tin-doped 3C-SiC (F-43m) with [Sn_Si] = 4.5×10²⁰ cm⁻³ (0.926% of that sublattice), periodic array of neutral dopants, at the undoped r2SCAN lattice, no spin-orbit coupling by LAK on r2SCAN geometries (remark: not checked against measurements) -> doped-to-undoped conduction band velocity ratio at the filling level for one electron per dopant, corrected for supercell band folding 1, retained spectral weight (unfolded conduction band, at the level for 1 electron/dopant) 99 %, site-projected CB weight on Sn (at the filling level for 1 electron/dopant) 1.1 %, conduction-band character from the original atom on the dopant site before substitution, at the one-electron-per-dopant Fermi level 0.7 %
Si (Fd-3m) with Pb on 1.56% of the Si sites (7.7×10²⁰ cm⁻³), periodic array of neutral dopants, at the undoped r2SCAN lattice, no spin-orbit coupling by TASK on r2SCAN geometries (remark: not checked against measurements) -> doped-to-undoped conduction band velocity ratio at the filling level for one electron per dopant, corrected for supercell band folding 1, retained spectral weight (unfolded conduction band, at the level for 1 electron/dopant) 91 %, site-projected CB weight on Pb (at the filling level for 1 electron/dopant) 3.0 %, conduction-band character from the original atom on the dopant site before substitution, at the one-electron-per-dopant Fermi level 1.6 %
F-43m SiGe containing 8.7×10²⁰ cm⁻³ of Sn_Si defects (3.7% of Si sites), ordered alloy, periodic array of neutral dopants, at the undoped r2SCAN lattice, no spin-orbit coupling by LAK on r2SCAN geometries (remark: not checked against measurements) -> doped-to-undoped conduction band velocity ratio at the filling level for one electron per dopant, corrected for supercell band folding 1, retained spectral weight (unfolded conduction band, at the level for 1 electron/dopant) 99 %, site-projected CB weight on Sn (at the filling level for 1 electron/dopant) 1.8 %, conduction-band character from the original atom on the dopant site before substitution, at the one-electron-per-dopant Fermi level 1.7 %
InGaZnO4:Nb (R3m, 11.1% substitution on the Zn site, [Nb] = 1.4×10²¹ cm⁻³), crystal with Ga and Zn in separate layers, periodic array of neutral dopants, at the undoped r2SCAN lattice, no spin-orbit coupling by HSE06 on r2SCAN geometries (remark: not checked against measurements; its carriers are neither clearly free nor bound) -> doped-to-undoped conduction band velocity ratio at the filling level for one electron per dopant, corrected for supercell band folding 1.01, retained spectral weight (unfolded conduction band, at the level for 1 electron/dopant) 97 %, site-projected CB weight on Nb (at the filling level for 1 electron/dopant) 1.6 %, conduction-band character from the original atom on the dopant site before substitution, at the one-electron-per-dopant Fermi level 0.9 %
F-43m InAs containing 2.8×10²⁰ cm⁻³ of Ge_As defects (1.56% of As sites), periodic array of neutral dopants, at the undoped r2SCAN+rVV10 lattice, no spin-orbit coupling by DFT-r2SCAN (remark: not checked against measurements) -> folding-corrected band slope dE/dk at the Fermi surface relative to the undoped band's 0.95, unfolded-band spectral weight at k_F 85 %, Ge band character at E_F 6.0 %, wavefunction weight of the undoped band on the replaced atom at k_F 1.2 %
2H-stacked MoSe2 (P63/mmc) in which vanadium substitutes for 2% of the molybdenum atoms (impurity density 3.2×10²⁰ cm⁻³), bulk layered crystal, periodic array of neutral dopants, at the undoped r2SCAN+rVV10 lattice, no spin-orbit coupling by TASK on r2SCAN+rVV10 geometries (remark: not checked against measurements) -> folding-corrected band slope dE/dk at the Fermi surface relative to the undoped band's 0.95, unfolded-band spectral weight at k_F 73 %, V band character at E_F 9.6 %, wavefunction weight of the undoped band on the replaced atom at k_F 1.4 %
3C-SiC (F-43m) containing 1.5×10²¹ cm⁻³ of substitutional N_C (3.12% of the C sublattice), periodic array of neutral dopants, at the undoped r2SCAN lattice, no spin-orbit coupling by LAK on r2SCAN geometries (remark: not checked against measurements) -> folding-corrected band slope dE/dk at the Fermi surface relative to the undoped band's 1, unfolded-band spectral weight at k_F 94 %, N band character at E_F 2.3 %, wavefunction weight of the undoped band on the replaced atom at k_F 0.8 %
SnO2 (P42/mnm) heavily doped with Hf to 1.1×10²¹ cm⁻³ (4.17% substitution of Sn), periodic array of neutral dopants, at the undoped r2SCAN lattice, no spin-orbit coupling by TASK on r2SCAN geometries (remark: not checked against measurements) -> doped-to-undoped conduction band velocity ratio at the filling level for one electron per dopant, corrected for supercell band folding 0.96, retained spectral weight (unfolded conduction band, at the level for 1 electron/dopant) 96 %, site-projected CB weight on Hf (at the filling level for 1 electron/dopant) 0.5 %, conduction-band character from the original atom on the dopant site before substitution, at the one-electron-per-dopant Fermi level 2.3 %
Si3Ge (P-4m2) doped with antimony to 7.5×10²⁰ cm⁻³ (6.25% of the germanium sites), ordered alloy, periodic array of neutral dopants, at the undoped r2SCAN lattice, no spin-orbit coupling by TASK on r2SCAN geometries (remark: not checked against measurements) -> folding-corrected band slope dE/dk at the Fermi surface relative to the undoped band's 1, unfolded-band spectral weight at k_F 98 %, Sb band character at E_F 4.2 %, wavefunction weight of the undoped band on the replaced atom at k_F 1.6 %
1.56 at.% Pb-substituted Ge (Fd-3m, impurity density 6.8×10²⁰ cm⁻³), non-SOC calculation, ordered array of neutral impurities, host at its undoped r2SCAN lattice constants, conduction band edge defined at L by HSE06 on r2SCAN geometries (remark: not checked against measurements) -> doped-to-undoped conduction band velocity ratio at the filling level for one electron per dopant, corrected for supercell band folding 1, retained spectral weight (unfolded conduction band, at the level for 1 electron/dopant) 98 %, site-projected CB weight on Pb (at the filling level for 1 electron/dopant) 1.2 %, conduction-band character from the original atom on the dopant site before substitution, at the one-electron-per-dopant Fermi level 1.6 %
4H-SiC (space group P6₃mc) in which Al replaces 2.78% of the Si atoms (1.3×10²¹ cm⁻³), periodic array of neutral dopants, site beside 4 C (hexagonal), at the undoped r2SCAN lattice, site symmetry 3m, no spin-orbit coupling by TASK on r2SCAN geometries (remark: not checked against measurements; another form is close in energy, and other methods may prefer it) -> folding-corrected band slope dE/dk at the Fermi surface relative to the undoped band's 0.92, unfolded-band spectral weight at k_F 80 %, Al band character at E_F 3.1 %, wavefunction weight of the undoped band on the replaced atom at k_F 0.7 %
F-43m InP containing 3.1×10²⁰ cm⁻³ of Cd_In defects (1.56% of In sites), periodic array of neutral dopants, at the undoped r2SCAN+rVV10 lattice, no spin-orbit coupling by DFT-r2SCAN (remark: not checked against measurements) -> folding-corrected band slope dE/dk at the Fermi surface relative to the undoped band's 0.96, unfolded-band spectral weight at k_F 92 %, Cd band character at E_F 2.0 %, wavefunction weight of the undoped band on the replaced atom at k_F 0.4 %
4H-SiC (space group P6₃mc) in which In replaces 2.78% of the C atoms (1.3×10²¹ cm⁻³), periodic array of neutral dopants, site beside 4 Si (hexagonal), at the undoped r2SCAN lattice, site symmetry 3m, no spin-orbit coupling by LAK on r2SCAN geometries (remark: not checked against measurements; another form is close in energy, and other methods may prefer it) -> band velocity relative to the undoped band's (corrected for the array's band folding, valence band, at the level that one hole per dopant would reach) 0.91, retained unfolding weight (valence band, at the level for 1 hole per dopant) 77 %, share of the band on In (valence band, at the level that one hole per dopant would reach) 0.4 %, share of the band on the replaced atom before doping (valence band, at the level that one hole per dopant would reach) 2.1 %
Ce-substituted β-Ga2O3 (C2/m, Ce on Ga sites, Ce/(Ce+Ga) = 8.33 at.%, 3.2×10²¹ cm⁻³), periodic array of neutral dopants, site beside 6 O, at the undoped r2SCAN lattice, no spin-orbit coupling by LAK on r2SCAN geometries (remark: not checked against measurements; dopant states pin the Fermi level, so the carrier count is an estimate) -> doped-to-undoped conduction band velocity ratio at the filling level for one electron per dopant, corrected for supercell band folding 0.91, retained spectral weight (unfolded conduction band, at the level for 1 electron/dopant) 70 %, site-projected CB weight on Ce (at the filling level for 1 electron/dopant) 13 %, conduction-band character from the original atom on the dopant site before substitution, at the one-electron-per-dopant Fermi level 4.0 %
InGaZnO4 (R3m) with Lu on 25% of the In sites (3.1×10²¹ cm⁻³), crystal with Ga and Zn in separate layers, periodic array of neutral dopants, at the undoped r2SCAN lattice, no spin-orbit coupling by HSE06 on r2SCAN geometries (remark: not checked against measurements) -> doped-to-undoped conduction band velocity ratio at the filling level for one electron per dopant, corrected for supercell band folding 0.99, retained spectral weight (unfolded conduction band, at the level for 1 electron/dopant) 95 %, site-projected CB weight on Lu (at the filling level for 1 electron/dopant) 1.9 %, conduction-band character from the original atom on the dopant site before substitution, at the one-electron-per-dopant Fermi level 5.7 %
ZnO (P63mc) with Cd on 2.78% of the Zn sites (1.2×10²¹ cm⁻³), periodic array of neutral dopants, at the undoped r2SCAN lattice, no spin-orbit coupling by TASK on r2SCAN geometries (remark: not checked against measurements) -> doped-to-undoped conduction band velocity ratio at the filling level for one electron per dopant, corrected for supercell band folding 0.99, retained spectral weight (unfolded conduction band, at the level for 1 electron/dopant) 98 %, site-projected CB weight on Cd (at the filling level for 1 electron/dopant) 3.8 %, conduction-band character from the original atom on the dopant site before substitution, at the one-electron-per-dopant Fermi level 1.2 %
fluorine-doped β-Ga2O3 (C2/m) at a doping level of 9.5×10²⁰ cm⁻³ (1.67% of the oxygen sites), periodic array of neutral dopants, site beside 3 Ga (1 of them tetrahedral), at the undoped r2SCAN lattice, site symmetry m, no spin-orbit coupling by DFT-r2SCAN (remark: not checked against measurements; another form is close in energy, and other methods may prefer it) -> folding-corrected band slope dE/dk at the Fermi surface relative to the undoped band's 1, unfolded-band spectral weight at k_F 98 %, F band character at E_F 0.7 %, wavefunction weight of the undoped band on the replaced atom at k_F 0.9 %
4H-SiC (P63mc) with Sn on 2.78% of the Si sites (1.3×10²¹ cm⁻³), periodic array of neutral dopants, site beside 4 C (hexagonal), at the undoped r2SCAN lattice, site symmetry 3m, no spin-orbit coupling by TASK on r2SCAN geometries (remark: not checked against measurements; another form is close in energy, and other methods may prefer it) -> doped-to-undoped conduction band velocity ratio at the filling level for one electron per dopant, corrected for supercell band folding 0.99, retained spectral weight (unfolded conduction band, at the level for 1 electron/dopant) 97 %, site-projected CB weight on Sn (at the filling level for 1 electron/dopant) 2.3 %, conduction-band character from the original atom on the dopant site before substitution, at the one-electron-per-dopant Fermi level 1.9 %
3C-SiC (F-43m) with Te on 1.56% of the C sites (7.6×10²⁰ cm⁻³), periodic array of neutral dopants, at the undoped r2SCAN lattice, no spin-orbit coupling by HSE06 on r2SCAN geometries (remark: not checked against measurements) -> folding-corrected band slope dE/dk at the Fermi surface relative to the undoped band's 1.02, unfolded-band spectral weight at k_F 74 %, Te band character at E_F 3.9 %, wavefunction weight of the undoped band on the replaced atom at k_F 0.4 %
3C-SiC (F-43m) with Sn on 6.25% of the Si sites (3.0×10²¹ cm⁻³), periodic array of neutral dopants, at the undoped r2SCAN lattice, no spin-orbit coupling by HSE06 on r2SCAN geometries (remark: not checked against measurements) -> doped-to-undoped conduction band velocity ratio at the filling level for one electron per dopant, corrected for supercell band folding 0.99, retained spectral weight (unfolded conduction band, at the level for 1 electron/dopant) 97 %, site-projected CB weight on Sn (at the filling level for 1 electron/dopant) 7.6 %, conduction-band character from the original atom on the dopant site before substitution, at the one-electron-per-dopant Fermi level 4.7 %
4H-SiC (P63mc) doped with 7.6×10²⁰ cm⁻³ N (1.56% of the C sublattice), periodic array of neutral dopants, site beside 4 Si (quasi-cubic), at the undoped r2SCAN lattice, site symmetry 3m, no spin-orbit coupling by TASK on r2SCAN geometries (remark: not checked against measurements; another form is close in energy, and other methods may prefer it) -> folding-corrected band slope dE/dk at the Fermi surface relative to the undoped band's 1.01, unfolded-band spectral weight at k_F 96 %, N band character at E_F 3.4 %, wavefunction weight of the undoped band on the replaced atom at k_F 0.8 %
SnO2 (P42/mnm) heavily doped with Zr to 1.7×10²¹ cm⁻³ (6.25% substitution of Sn), periodic array of neutral dopants, at the undoped r2SCAN lattice, no spin-orbit coupling by TASK on r2SCAN geometries (remark: not checked against measurements) -> doped-to-undoped conduction band velocity ratio at the filling level for one electron per dopant, corrected for supercell band folding 0.97, retained spectral weight (unfolded conduction band, at the level for 1 electron/dopant) 91 %, site-projected CB weight on Zr (at the filling level for 1 electron/dopant) 1.4 %, conduction-band character from the original atom on the dopant site before substitution, at the one-electron-per-dopant Fermi level 3.3 %
titanium-doped β-Ga2O3 (C2/m) at a doping level of 9.5×10²⁰ cm⁻³ (2.5% of the gallium sites), periodic array of neutral dopants, site beside 6 O, at the undoped r2SCAN lattice, no spin-orbit coupling by LAK on r2SCAN geometries (remark: not checked against measurements; dopant states pin the Fermi level, so the carrier count is an estimate) -> doped-to-undoped conduction band velocity ratio at the filling level for one electron per dopant, corrected for supercell band folding 0.98, retained spectral weight (unfolded conduction band, at the level for 1 electron/dopant) 97 %, site-projected CB weight on Ti (at the filling level for 1 electron/dopant) 1.2 %, conduction-band character from the original atom on the dopant site before substitution, at the one-electron-per-dopant Fermi level 1.3 %
2H-stacked WSe2 (P63/mmc) in which tantalum substitutes for 4.17% of the tungsten atoms (impurity density 6.7×10²⁰ cm⁻³), bulk layered crystal, periodic array of neutral dopants, at the undoped r2SCAN+rVV10 lattice, no spin-orbit coupling by HSE06 on r2SCAN+rVV10 geometries (remark: not checked against measurements) -> folding-corrected band slope dE/dk at the Fermi surface relative to the undoped band's 0.99, unfolded-band spectral weight at k_F 85 %, Ta band character at E_F 6.0 %, wavefunction weight of the undoped band on the replaced atom at k_F 3.1 %
hexagonal ZnO (P63mc) with S substituting for 2.78% of the O atoms (1.2×10²¹ cm⁻³), periodic array of neutral dopants, at the undoped r2SCAN lattice, no spin-orbit coupling by LAK on r2SCAN geometries (remark: not checked against measurements) -> doped-to-undoped conduction band velocity ratio at the filling level for one electron per dopant, corrected for supercell band folding 1, retained spectral weight (unfolded conduction band, at the level for 1 electron/dopant) 97 %, site-projected CB weight on S (at the filling level for 1 electron/dopant) 1.5 %, conduction-band character from the original atom on the dopant site before substitution, at the one-electron-per-dopant Fermi level 1.5 %
SnO2 (P42/mnm) heavily doped with Cl to 1.1×10²¹ cm⁻³ (2.08% substitution of O), periodic array of neutral dopants, at the undoped r2SCAN lattice, site symmetry mm2, no spin-orbit coupling by TASK on r2SCAN geometries (remark: not checked against measurements; another form is close in energy, and other methods may prefer it) -> folding-corrected band slope dE/dk at the Fermi surface relative to the undoped band's 1, unfolded-band spectral weight at k_F 96 %, Cl band character at E_F 1.5 %, wavefunction weight of the undoped band on the replaced atom at k_F 0.9 %
F-43m InP containing 6.1×10²⁰ cm⁻³ of Sn_In defects (3.12% of In sites), periodic array of neutral dopants, at the undoped r2SCAN+rVV10 lattice, no spin-orbit coupling by LAK on r2SCAN geometries (remark: not checked against measurements; its carriers are neither clearly free nor bound) -> doped-to-undoped conduction band velocity ratio at the filling level for one electron per dopant, corrected for supercell band folding 0.95, retained spectral weight (unfolded conduction band, at the level for 1 electron/dopant) 94 %, site-projected CB weight on Sn (at the filling level for 1 electron/dopant) 6.1 %, conduction-band character from the original atom on the dopant site before substitution, at the one-electron-per-dopant Fermi level 1.9 %
Si3Ge (P-4m2) with P on 0.694% of the Si sites (2.5×10²⁰ cm⁻³), ordered alloy, periodic array of neutral dopants, site beside 4 Si, at the undoped r2SCAN lattice, site symmetry -42m, no spin-orbit coupling by DFT-r2SCAN (remark: not checked against measurements; another form is close in energy, and other methods may prefer it) -> folding-corrected band slope dE/dk at the Fermi surface relative to the undoped band's 1, unfolded-band spectral weight at k_F 99 %, P band character at E_F 0.6 %, wavefunction weight of the undoped band on the replaced atom at k_F 0.2 %
F-43m InP containing 6.1×10²⁰ cm⁻³ of S_P defects (3.12% of P sites), periodic array of neutral dopants, at the undoped r2SCAN+rVV10 lattice, no spin-orbit coupling by LAK on r2SCAN geometries (remark: not checked against measurements) -> folding-corrected band slope dE/dk at the Fermi surface relative to the undoped band's 0.97, unfolded-band spectral weight at k_F 97 %, S band character at E_F 2.1 %, wavefunction weight of the undoped band on the replaced atom at k_F 1.3 %
4H-SiC (space group P6₃mc) in which In replaces 2.08% of the Si atoms (1.0×10²¹ cm⁻³), periodic array of neutral dopants, site beside 4 C (hexagonal), at the undoped r2SCAN lattice, site symmetry 3m, no spin-orbit coupling by LAK on r2SCAN geometries (remark: not checked against measurements; another form is close in energy, and other methods may prefer it; the mass is rough, as the band is strongly mixed) -> folding-corrected band slope dE/dk at the Fermi surface relative to the undoped band's 0.71
GaN (P63mc) with O on 6.25% of the N sites (2.7×10²¹ cm⁻³), periodic array of neutral dopants, at the undoped r2SCAN lattice, no spin-orbit coupling by LAK on r2SCAN geometries (remark: not checked against measurements) -> folding-corrected band slope dE/dk at the Fermi surface relative to the undoped band's 1.04, unfolded-band spectral weight at k_F 81 %, O band character at E_F 8.8 %, wavefunction weight of the undoped band on the replaced atom at k_F 4.0 %
F-43m InAs containing 6.6×10²⁰ cm⁻³ of Ge_As defects (3.7% of As sites), periodic array of neutral dopants, at the undoped r2SCAN+rVV10 lattice, no spin-orbit coupling by DFT-r2SCAN (remark: not checked against measurements) -> folding-corrected band slope dE/dk at the Fermi surface relative to the undoped band's 1, unfolded-band spectral weight at k_F 84 %, Ge band character at E_F 10 %, wavefunction weight of the undoped band on the replaced atom at k_F 2.7 %